{"formula": "cleavage of the Si–Si bond in the Si cluster model SiHF2-SiH3 by aqueous F⁻", "case": "3 extra explicit H2O, [etchant] = 1 M, associative pathway", "xc": "DLPNO-CCSD(T)/CBS//B3LYP-D4 plus ωB97M-V/SMD solvation", "remark": "this method missed its lab check; the change with temperature is unreliable", "log10 of the Eyring rate per bond in s⁻¹ (80 °C, 1 mol/L of etchant)": 1.5}
{"formula": "Σ3 (55-1)/(117)[1-10] asymmetric tilt grain boundary in fluorite NiSi2", "xc": "RPBE", "remark": "not checked against measurements", "grain boundary energy [J/m²]": 0.668}
{"formula": "Al(CH3CH(CH2)CH3)F* on Al-terminated Al3Ti(110)", "xc": "rev-vdW-DF2", "remark": "this method missed its lab check", "formation energy (against Al(s), CH4(g), HF(g) and H2(g)) [eV]": -0.16}
{"formula": "OH-terminated amorphous Al2O3 (7.2 OH nm⁻²)", "case": "C atom (in a molecule with no bond to the surface; bonded to 3 H and Si; C-Si 1.84 Å) of intact adsorbed SiMe3Cl, adsorption density 0.90 nm⁻²", "xc": "r2SCAN ΔSCF on r2SCAN+rVV10 geometries", "remark": "not checked against measurements; one small patch, and a learned potential made the glass; the surface is metastable, as it has a lower form; at best metastable, as a reacted form is lower", "core-level C 1s binding-energy shift (relative to C bonded to 3 H and Si in gaseous SiMe3Cl) [eV]": -1.59, "initial-state part of the C 1s shift (relative to C bonded to 3 H and Si in gaseous SiMe3Cl) [eV]": -0.47, "final-state (screening) part of the C 1s shift (relative to C bonded to 3 H and Si in gaseous SiMe3Cl) [eV]": -1.12}
{"formula": "hexagonal La2O3", "sg": "P-3m1", "case": "Si on O's site, on the 2d site with 4 La + 3 O neighbours at a mean 2.60 Å", "xc": "HSE06", "highest stable charge [e]": 6, "lowest stable charge [e]": -2}
{"formula": "clean Mo(110)", "case": "C atom (bonded to H and 2 C, and to Mo of the surface; one of 2 alike) of intact adsorbed Pt(MeCp)Me3, adsorption density 0.89 nm⁻²", "xc": "RPBE ΔSCF on r2SCAN+rVV10 geometries", "remark": "its lab check passed, but had no case like this; partly dissociated, with a bond stretched by over 18%", "core-level C 1s binding energy (from the Fermi level, calibrated to one measured line) [eV]": 283.59}
{"formula": "[SiO2(OH)2]²⁻(aq) + C6H6O2(aq) ⇌ [SiO(C6H4O2)(OH)2]²⁻(aq) + H2O", "case": "ligand, in any protonation state: catecholate", "xc": "ωB97M-V/SMD//B3LYP-D4 with no outer waters", "remark": "not checked against measurements, and ωB97M-V/SMD's mean absolute error on binding constants is 8.1 log units", "log10 of the equilibrium constant at 25 °C": 7.7, "standard Gibbs energy of reaction at 25 °C [kJ/mol]": -43.9}
{"formula": "InGaZnO4", "sg": "P2/m", "case": "N on O's site next to Si on Ga's site, Ga and Zn ordered in rows, charge +1, spin 1/2, on the O site with 2 Ga and 2 Zn at a mean 2.03 Å, about C1 symmetry, nucleus: Ga with 4 O at 1.86 to 2.15 Å and 1 N at 1.99 Å, 1.99 Å from the atom with the most spin", "xc": "PBEsol on HSE06 geometries", "quadrupole coupling eQVzz/h of ⁶⁹Ga [MHz]": 11.8, "net spin on the atom (in its Voronoi cell) [electrons]": -0.006}
{"formula": "RuAl", "sg": "Pm-3m", "case": "antiphase boundary on (110), with a shift of 1/2[1-11], after sliding sideways from the ideal structure, under 3% tensile strain along the plane's normal, counting the work against that constant stress", "xc": "LDA on r2SCAN geometries", "remark": "the same calculation in r2SCAN missed its lab check", "fault energy [mJ/m²]": 425}
{"formula": "a 4-layer stack of MoS2 in AbA CaC AbA BcB stacking", "case": "sites lettered from the bottom, anions in capitals", "xc": "rev-vdW-DF2 with spin-orbit coupling", "remark": "not checked against measurements", "valence band maximum relative to the vacuum above (at Γ) [eV]": -5.618, "share of the valence band maximum on layer 1 from the bottom [%]": 6, "share of the valence band maximum on layer 2 from the bottom [%]": 29, "share of the valence band maximum on layer 3 from the bottom [%]": 46, "share of the valence band maximum on layer 4 from the bottom [%]": 18, "conduction band minimum relative to the vacuum above (at 0.56 of the way from Γ to K) [eV]": -4.663}
{"formula": "the aqueous oxidation of the Si-H bond of SiF3-H by peracetic acid", "case": "3 further explicit waters, etchant at 1 mol/L, multistep oxidation", "xc": "DLPNO-CCSD(T)/CBS//B3LYP-D4 plus ωB97M-V/SMD solvation", "remark": "this method missed its lab check; the change with temperature is unreliable; B3LYP-D4 and ωB97M-V disagree, so the saddle may be misplaced", "log10 of the Eyring rate per bond in s⁻¹ (80 °C, 1 mol/L of etchant)": 1.3}
{"formula": "aqueous cleavage of the Si-O bond of Si(OH)2-O in the ring Si(OH)2O(SiH2O)2 (a cluster model of strained SiO2) by F⁻", "case": "3 extra explicit H2O, [etchant] = 1 M, associative pathway", "xc": "r2SCAN-D4/SMD//B3LYP-D4", "remark": "this method missed its lab check", "Gibbs energy barrier at 25 °C (largest rise from the reactants or any minimum reached first) [kJ/mol]": 35.5, "log10 of the Eyring rate per bond in s⁻¹ (25 °C, 1 mol/L of etchant)": 6.6}
{"formula": "cleavage of chlorine from surface-bound SiCl4, with SiCl3 and Cl both staying adsorbed, on TaSi2(10-12) terminated by silicon", "xc": "rev-vdW-DF2", "remark": "not checked against measurements", "reaction energy (each species adsorbed separately) [eV]": -1.07}
{"formula": "ZB GaN containing 25% magnesium and 12.5% tantalum (cation basis)", "case": "fully relaxed, single Ga30Mg12Ta6N48 SQS", "xc": "r2SCAN+rVV10", "volume per cation site [Å³]": 24.11}
{"formula": "α-quartz SiO2(0001) at a coverage of 9.7 F nm⁻²", "case": "etch step (*O)2SiF2 + FNO(g) → (*O)SiF3 + *ONO (FNO breaking the Si-O back bond), simulation cell of 1.44 nm²", "xc": "r2SCAN+rVV10", "zero-point correction to the activation barrier (from the adsorbed state) [eV]": 0.02, "zero-point correction to the transition-state energy (relative to the separated reactants) [eV]": 0.05, "zero-point correction to the adsorption energy before reaction [eV]": 0.02, "zero-point correction to the reaction energy (from the separated reactants to the product) [eV]": 0.05}
{"formula": "reaction Rh(cod)Cp(g) + 35/2 H2(g) → Rh(s) + 13 CH4(g)", "case": "cod: 1,5-cyclooctadiene", "xc": "optB88-vdW//rev-vdW-DF2", "remark": "this method missed its lab check, putting depositions too far uphill", "electronic reaction energy [eV]": -13.93, "reaction free energy with each gas at 1 bar (200 °C) [eV]": -9.23, "reaction free energy with each gas at 1 bar (300 °C) [eV]": -8.78, "reaction free energy with each gas at 1 bar (400 °C) [eV]": -8.27}